At the r2SCAN level, rhombohedral HfSc2CaO6 (R-3) shows a density of 4.810 g/cm³, a mean distance to the nearest neighbour of 2.090 Å, a lattice constant a of 5.443 Å, a lattice constant c of 16.33 Å and a mean distance from the Ca site to its 6 nearest neighbours of 2.385 Å.
At the PBEsol level, TaWMo2C4 (P2/m) shows a density of 12.10 g/cm³, a mean distance to the nearest neighbour of 2.176 Å, a lattice constant a of 5.333 Å, a lattice constant b of 3.091 Å, a lattice constant c of 5.345 Å and a β of the conventional cell of 109.5 °.
According to HSE06, trigonal ScLaCN2O2 (P3m1) has a density of 4.291 g/cm³, a mean distance to the nearest neighbour of 1.757 Å, a lattice constant a of 3.750 Å, a lattice constant c of 8.132 Å and a mean distance from the Sc site to its 4 nearest neighbours of 2.170 Å.
According to r2SCAN, tetragonal SnAg2In2Sb (P4mm) has a density of 7.850 g/cm³, a mean distance to the nearest neighbour of 3.007 Å, a lattice constant a of 4.452 Å, a lattice constant c of 7.318 Å and a mean distance from the In site to its 9 nearest neighbours of 3.159 Å.
According to HSE06+D3, AuBO2 (C2/c) has a density of 7.422 g/cm³, a mean distance to the nearest neighbour of 1.623 Å, a lattice constant a of 5.952 Å, a lattice constant b of 9.380 Å, a lattice constant c of 4.087 Å and a β of the conventional cell of 109.9 °.
According to rVV10, triclinic Sc2AsPSe8 (P1) has a density of 4.398 g/cm³, a mean distance to the nearest neighbour of 2.397 Å, a lattice constant a of 6.388 Å, a lattice constant b of 6.396 Å, a lattice constant c of 7.895 Å and a mean distance from the Sc site to its 4 nearest neighbours of 2.732 Å.
According to PBEsol, orthorhombic Ga3Ni6Nb2Hf (Immm) has a density of 9.767 g/cm³, a mean distance to the nearest neighbour of 2.539 Å, a lattice constant a of 4.215 Å, a lattice constant b of 5.918 Å, a lattice constant c of 12.62 Å and a mean distance from Nb to its 8 nearest neighbours of 2.544 Å.
According to r2SCAN, RuPt2RhAl2 (P-4m2) has a density of 10.66 g/cm³, a mean distance to the nearest neighbour of 2.532 Å, a lattice constant a of 3.904 Å, a lattice constant c of 6.623 Å and a mean distance from the Rh site to its 4 nearest neighbours of 2.652 Å.
At the r2SCAN level, PdPtIn2 (Fm-3m) shows a density of 12.57 g/cm³, a mean distance to the nearest neighbour of 2.835 Å, a lattice constant a of 6.548 Å and a mean distance from the Pt site to its 8 nearest neighbours of 2.835 Å.
At the r2SCAN level, tetragonal In2AuBaGe (I4mm) shows a density of 8.141 g/cm³, a mean distance to the nearest neighbour of 2.859 Å, a lattice constant a of 4.705 Å, a lattice constant c of 11.73 Å and a mean distance from the In site to its 4 nearest neighbours of 2.871 Å.
At the r2SCAN level, rhombohedral SnMgCl6 (R-3) shows a density of 3.103 g/cm³, a mean distance to the nearest neighbour of 2.468 Å, a lattice constant a of 6.228 Å, a lattice constant c of 17.00 Å and a mean distance from the Mg site to its 6 nearest neighbours of 2.527 Å.
According to r2SCAN, tetragonal barium sulfate (I41/amd) has a density of 4.024 g/cm³, a mean distance to the nearest neighbour of 1.684 Å, a lattice constant a of 7.551 Å, a lattice constant c of 6.756 Å and a mean distance from the Ba site to its 8 nearest neighbours of 2.741 Å. Experimentally, BaSO4 (barite, Pnma) has a density of 4.5 g/cm³ (pure).
According to PBEsol, hexagonal TiW5N6 (P-6m2) has a density of 14.62 g/cm³, a mean distance to the nearest neighbour of 2.158 Å, a lattice constant a of 2.845 Å, a lattice constant c of 17.03 Å and a mean distance from the Ti site to its 6 nearest neighbours of 2.166 Å.
According to PBEsol, monoclinic ordered Sr0.25Ca0.75Hg2 (Cm) has a density of 10.00 g/cm³, a mean distance to the nearest neighbour of 2.994 Å, a lattice constant a of 9.853 Å, a lattice constant b of 7.172 Å, a lattice constant c of 9.834 Å and a β of the conventional cell of 120.0 °.
According to HSE06, monoclinic zinc metaborate (C2/c) has a density of 4.340 g/cm³, a mean distance to the nearest neighbour of 1.533 Å, a lattice constant b of 5.912 Å, a lattice constant c of 4.362 Å, a β of the conventional cell of 104.3 ° and a mean distance from the Zn site to its 6 nearest neighbours of 2.231 Å. As measured, ZnB2O4 (phase not stated) has a density of 4.2 g/cm³ (single crystal).
At the HSE06 level, monoclinic AlCdAgS3 (Cm) shows a density of 4.174 g/cm³, a mean distance to the nearest neighbour of 2.342 Å, a lattice constant a of 13.32 Å, a lattice constant b of 3.897 Å, a lattice constant c of 5.858 Å and a β of the conventional cell of 116.0 °.